We ran r2SCAN+rVV10 shifted to the HSE06 gap on trigonal NaTlPuCl$_{6}$ [#163] and found that its calculated absorption edge offset above E$_{g}$ is 0.15 eV, its energy at which direct absorption first reaches 10 per micrometre is 4.46 eV, its α$_{direct}$ at λ = 589 nm is 3.7 per μm and its maximum theoretical PV efficiency for a 0.5-micrometer-thick absorber (direct absorption only) is 19.9 %. We ran r2SCAN+U+rVV10 on monoclinic Mn$_{2}$BrCl$_{3}$ [#12] and found that its m*$_{h}$,b is 0.56 mₑ. When Mg2ScWO6 [P1] is calculated with r2SCAN+U, the effective mass of electrons is 5.70 mₑ. When UTlH2Br8 [P-1, No. 2] is calculated with r2SCAN+rVV10, the local magnetic moment on U is 1.19 μ_B. When trigonal Ca$_{6}$IrAu [#163] is calculated with r2SCAN, the shear modulus μ is 11.4 GPa, the modulus of elasticity in tension is 29.6 GPa, the Poisson coefficient is 0.30, the density is 3.70 g/cc, the incompressibility K is 24.2 GPa and the universal elastic anisotropy (A$_{U}$) is 0.09. When monoclinic NpPu$_{2}$As$_{2}$N$_{2}$ [#12] is calculated with HSE06, the calculated spin-resolved band gap (one channel) is 1.43 eV. We ran r2SCAN on BaSrHf2O6 [I-42m] and found that its m$_{h}$ (∥ ab) is 3.1 mₑ and its hole effective mass along [001] is 1.6 mₑ. We ran r2SCAN on rhombohedral Ba$_{6}$RhS [#148] and found that its volume per atom is 49.6 Å3/atom. When monoclinic CaLaAgTe$_{3}$ [#11] is calculated with r2SCAN+rVV10, the E$_{hull}$ is 62 meV per atom, the cohesive energy (E$_{coh}$) is 4.26 eV atom⁻¹, the density is 5.78 g/cc and the formation energy with SOC is -1.394 eV atom⁻¹. When ScZrTaO6 [P42nm] is calculated with r2SCAN shifted to the HSE06 gap, the ordinary index n$_{o}$ at 589 nm (E ⊥ c) is 2.10 and the RI at 589 nm (along c) is 2.21. When SrRh2Zn3 [P6/mmm] is calculated with r2SCAN, the unscreened free-carrier plasma energy ħω_p is 3.01 eV, the lowest principal unscreened plasma frequency is 2.60 eV, the lowest plasmon frequency is 6.08 eV, the −ε$_{1}$/ε$_{2}$ at 633 nm is 0.16, the solar absorptivity of the opaque material is 45 % and the VLT (10 nm film) is 35 %. We ran r2SCAN on tetragonal Ti$_{2}$PdPtCu$_{2}$In$_{2}$ [#115] and found that its mean imaginary dielectric constant ε₂ due to interband transitions at wavelengths of 800 to 2500 nm is 30. When Sr2AgZn [P21/m] is calculated with r2SCAN, the ε″ (interband, 0.5 eV) is 71, the ε″ (interband, 0.75 eV) is 50, the ε″ (interband, 1 eV) is 28, the ε″ (interband, 1.25 eV) is 19, the ε″ (interband, 1.5 eV) is 13 and the ε″ (interband, 2 eV) is 7.7. We ran r2SCAN on orthorhombic Au$_{2}$CuSi [#44] and found that its elastic constant C$_{44}$ is 30.2 GPa, its elastic constant C$_{55}$ is 20.5 GPa and its elastic constant C$_{66}$ is 20.5 GPa. When tetragonal Mg$_{2}$Ir$_{3}$PdSi$_{4}$ [#115] is calculated with r2SCAN, the plasma energy ħω_p is 3.94 eV, the root-mean-square Fermi velocity is 5.15 ×10⁵ m/s, the ρλ is 17.5 ×10⁻¹⁶ Ω m², the ħω_p,min is 2.91 eV, the plasma frequency along the direction where it is highest is 4.37 eV and the resistivity–mean free path product along the best axis is 14.2 ×10⁻¹⁶ Ω m². When orthorhombic PdPtSi [#62] is calculated with r2SCAN, the ε″ (interband, 0.5 eV) is 35, the ε″ (interband, 0.75 eV) is 26, the ε″ (interband, 1 eV) is 29, the ε″ (interband, 1.25 eV) is 32, the ε″ (interband, 1.5 eV) is 28 and the ε″ (interband, 2 eV) is 22. When hexagonal Sr$_{2}$Pt$_{7}$In$_{12}$ [#174] is calculated with r2SCAN, the plasma energy ħω_p is 3.82 eV, the root-mean-square Fermi velocity is 6.28 ×10⁵ m/s, the ρλ is 22.2 ×10⁻¹⁶ Ω m², the ħω_p,min is 2.81 eV, the plasma frequency along the direction where it is highest is 5.29 eV and the resistivity–mean free path product along the best axis is 12.2 ×10⁻¹⁶ Ω m². We ran r2SCAN on orthorhombic Sr$_{4}$NiZn$_{3}$ [#25] and found that its ε″ (interband, 0.5 eV) is 67, its ε″ (interband, 0.75 eV) is 44, its ε″ (interband, 1 eV) is 29, its ε″ (interband, 1.25 eV) is 17, its ε″ (interband, 1.5 eV) is 14 and its ε″ (interband, 2 eV) is 9.2. We ran r2SCAN on YAg2Zn10 [Fmmm] and found that its lightness (L*) is 83, its a* is 0.00, its b* is -1 and its C*$_{ab}$ is 1. We ran r2SCAN + SOC on monoclinic CaAl$_{2}$(NH$_{2}$)$_{8}$ [#7] and found that its valence-band spin splitting Δ$_{v}$ is 0.00 meV and its conduction band spin-splitting energy is 0.00 meV. We ran r2SCAN on tetragonal Ni$_{2}$IrGa$_{3}$ [#123] and found that its ε″ (interband, 0.5 eV) is 42, its ε″ (interband, 0.75 eV) is 17, its ε″ (interband, 1 eV) is 19, its ε″ (interband, 1.25 eV) is 18, its ε″ (interband, 1.5 eV) is 19 and its ε″ (interband, 2 eV) is 14. We ran r2SCAN on hexagonal Y$_{2}$Rh$_{9}$B$_{6}$ [#191] and found that its enthalpy of formation is -0.70 eV atom⁻¹. We ran r2SCAN on InSn4 [Cmmm] and found that its ε″ (interband, 0.5 eV) is 99, its ε″ (interband, 0.75 eV) is 67, its ε″ (interband, 1 eV) is 46, its ε″ (interband, 1.25 eV) is 48, its ε″ (interband, 1.5 eV) is 42 and its ε″ (interband, 2 eV) is 28. When rhombohedral BiFe$_{2}$InO$_{6}$ [#146] is calculated with r2SCAN, the Curie temperature is 611 K, the T$_{MF}$ is 842 K, the Weiss temperature is -833 K and the bandwidth of spin-wave excitations is 94 meV. We ran r2SCAN on rhombohedral MnPd$_{4}$Al$_{3}$ [#166] and found that its compression modulus is 161 GPa. We ran r2SCAN on hexagonal Mo$_{2}$MnFe$_{3}$ [#194] and found that its smallest iron–iron separation d$_{min}$ is 2.32 Å, its minimum Mn–Fe interatomic distance is 2.44 Å and its minimum Mo–Mn interatomic distance is 2.79 Å. When hexagonal RbGe$_{3}$TaO$_{9}$ [#188] is calculated with r2SCAN shifted to the HSE06 gap, the ordinary index n$_{o}$ at 589 nm (E ⊥ c) is 1.72 and the RI at 589 nm (along c) is 1.75. We ran r2SCAN+U on monoclinic Zn$_{2}$NiSbO$_{6}$ [#11] and found that its E$_{hull}$ is 134 meV per atom, its density is 6.66 g/cc and its formation energy with SOC is -1.413 eV atom⁻¹. When orthorhombic La$_{3}$Zn$_{4}$Ga$_{4}$ [#71] is calculated with r2SCAN, the minimum Zn–Ga interatomic distance is 2.48 Å, the minimum La–Ga interatomic distance is 3.27 Å and the minimum La–Zn interatomic distance is 3.28 Å. We ran r2SCAN on tetragonal Ag$_{5}$InSn [#123] and found that its Fermi-level density of states is 0.34 per eV per atom. When cubic TiFeIrGa [#216] is calculated with r2SCAN, the magnetization M is 0.00 Bohr magnetons per atom. When cubic LaYInGa [#216] is calculated with r2SCAN, the mean imaginary dielectric constant ε₂ due to interband transitions at wavelengths of 800 to 2500 nm is 33.